Calculations on gaseous ReO(OMe)⁻ (doublet, anion of: methoxooxorhenium) with ωB97X-D3(BJ) yield a Hirshfeld charge on the Re atom of -0.26 e, a Hirshfeld charge on the lone O on the central Re of -0.45 e, a Hirshfeld charge on the methoxo ligand of -0.29 e, a Hirshfeld spin population on the Re atom of 1.04, a Hirshfeld spin population on the lone O on the central Re of -0.04 and a Hirshfeld spin population on the methoxo ligand of -0.01.
Calculations on substitutional Ga at the Al site 2.1 Å below the Al/Ru-terminated RuAl(110) surface with rev-vdW-DF2 yield a height of Ga above the clean surface's top atoms of -2.11 Å, a displacement of Ga from the lattice site of 0.01 Å, a distance from Ga to the nearest Ru of 2.57 Å, a distance from Ga to the nearest Al of 3.00 Å, a Bader charge of Ga of 0.43 e and a largest displacement of a host atom of 0.02 Å.
With r2SCAN, we obtain for the hcp Ru(0001) / 7 Si atoms per nm² / hcp Ru(0001) junction (listed from the bottom up, close-packed rows parallel) (remark: an idealized interface; a lower structure may exist) a net Bader charge per area of the Si of 2.8 e/nm².
Calculations on a gold substitutional on tungsten in tungstenite (tungsten(IV) sulfide) [P63/mmc, No. 194] with r2SCAN+rVV10 with HSE06 band edges (remark: spin-orbit coupling matters here, and is left out; less sure for a partly filled d or f shell; a charge may not be stable; a lower state may be missing) yield a transition level above valence band (-1/-2) of 1.42 eV and a transition level below conduction band (-1/-2) of 0.17 eV.
With HSE06 on r2SCAN geometries, we obtain for an In atom (bonded to 6 O at 2.08 to 2.46 Å) in amorphous In2O3 (pristine, quenched model 2) (remark: such values missed their lab check, which had only other elements; a learned potential made the glass) a quadrupole coupling C_Q of ¹¹⁵In of 183 MHz.
Calculations on NF3 adsorbed on Ir(111)-(2×2)-O with 0.25 ML O in fcc hollows (molecular adsorption, coverage 0.98 nm⁻²) with r2SCAN+rVV10 (remark: at best metastable, as a reacted form is lower in r2SCAN+rVV10) yield a deformation energy of the surface of 0.17 eV, a deformation energy of the adsorbate of 0.00 eV, an interaction energy of the deformed adsorbate and surface of -0.82 eV, a nonlocal dispersion term of the adsorption energy of -0.33 eV, a zero-point energy change on adsorption of 0.02 eV and a highest harmonic wavenumber of the adsorbate of 811 cm-1.
Calculations on a Cl atom (bonded to Si, and to Ti of the surface; Cl-Si 2.47 Å, Cl-surface Ti 2.43 Å; one of 3 alike) of intact adsorbed Si2Cl6 on bare TiN(100) (coverage 0.86 per nm²) with PBEsol ΔSCF on r2SCAN+rVV10 geometries (remark: its lab check passed, but had no case like this; partly dissociated, with a bond stretched by over 18%) yield a core-level Cl 2p3/2 binding energy (from the Fermi level, calibrated to one measured line) of 198.48 eV.
Calculations on the process InBr2I(g) + e⁻ → InBrI(g) + Br⁺(g) + 2e⁻ with PBE0-D3(BJ)//ωB97X-D3(BJ) (remark: not checked against measurements) yield a thermochemical threshold energy at 0 K of 14.84 eV.
Calculations on H2(ads) on bare α-phase Al2O3(0001) (molecular adsorption, coverage 0.73 nm⁻²) with r2SCAN+rVV10 yield a deformation energy of the surface of 0.03 eV, a deformation energy of the adsorbate of 0.00 eV, an interaction energy of the deformed adsorbate and surface of -0.26 eV, a nonlocal dispersion term of the adsorption energy of -0.05 eV, a zero-point energy change on adsorption of 0.11 eV and a highest harmonic wavenumber of the adsorbate of 4234 cm-1.
With DLPNO-CCSD(T)/CBS//B3LYP-D4 plus ωB97M-V/SMD solvation with no outer waters, we obtain for the aqueous equilibrium [NbO(OH)4(H2O)]⁻ + C3H4O4 ⇌ [NbO(C3H2O4)(OH)2(H2O)]⁻ + 2 H2O (ligand, in any protonation state: malonate) (remark: not checked against measurements, and ωB97M-V/SMD's mean absolute error on binding constants is 8.1 log units) a log10 of the equilibrium constant at 25 °C of 13.8.
Calculations on gaseous Rh(thd)(C2H4)2 (thd: 2,2,6,6-tetramethyl-3,5-heptanedionato) with PBE0-D3(BJ) yield a Rh-O distance (centre to ligand) of 2.028 Å, a Rh-C distance (centre to ligand) of 2.101 Å, an intrinsic atomic orbital charge on the central Rh of 0.70 e and a Bader charge on the central Rh of 0.72 e.
Calculations on dissociative electron attachment to gas-phase InCl2(OSiH3) producing InCl2⁻ and SiH3O with PBE0-D3(BJ)//ωB97X-D3(BJ) (remark: not checked against measurements) yield a thermochemical threshold energy at 0 K of 0.24 eV.
With rev-vdW-DF2, we obtain for the band of the wag of CH2 bonded to C and Zn (mixed with the rock of CH3 bonded to C; one mode per cell) at the reacting site after the step O-H* + ZnEt2 → O-ZnEt* + C2H6 on OH-covered monoclinic HfO2(-111) (2.3 terminal OH nm⁻², 2.3 bridging OH nm⁻²) (1.3 nm² supercell) (remark: not checked against measurements; the product may have lower forms) an infrared intensity (per cell, field normal to the surface) of 2.6 km/mol.
Calculations on Si–Si bond breaking by HF attack on SiH2(OH)-SiF3 in water (cluster model for Si) (3 additional explicit H₂O, etchant at 1 mol L⁻¹, associative reaction path) with B3LYP-D4/C-PCM (remark: this method missed its lab check) yield a Gibbs energy rise at 25 °C (between the two points that set ωB97M-V's barrier) of 26.8 kJ/mol.
Calculations on the reaction Al(N(CH3)2)2Cl* → Al(N(CH3)2)Cl* + N(CH3)2* on Al-terminated Al3Ti(110) with harmonic transition-state theory on rev-vdW-DF2 (remark: this method missed its lab check on barriers) yield a log10 of the forward rate constant in s⁻¹ (200 °C) of 4.5, a log10 of the forward rate constant in s⁻¹ (300 °C) of 6.1, a log10 of the forward rate constant in s⁻¹ (400 °C) of 7.2, a log10 of the backward rate constant in s⁻¹ (300 °C, per site at unit coverages) of 5.3 and a log10 of the reaction probability per collision from the gas (300 °C) of 0.0.
Calculations on Rh(111) with adsorbed GaCl3 and no other surface species or termination layer (molecular adsorption, coverage 1.01 nm⁻²) with rev-vdW-DF2 (remark: at best metastable, as a reacted form is lower in r2SCAN+rVV10) yield a shortest bond from adsorbate Ga to surface Rh of 2.39 Å.